Computed values

r2SCAN+rVV10 predicts that hexagonal InNbTe2 (indium niobium telluride) (space group P-6m2) has an average QTAIM charge of In of 0.23 e, an average QTAIM charge of Nb of 1.12 e and an average QTAIM charge of Te of -0.68 e.
r2SCAN predicts that orthorhombic Y-Mg-Al compound Y2Mg3Al2 (space group Cmmm) has an average QTAIM charge of Y of 1.26 e, an average QTAIM charge of Mg of 0.06 e and an average QTAIM charge of Al of -1.35 e.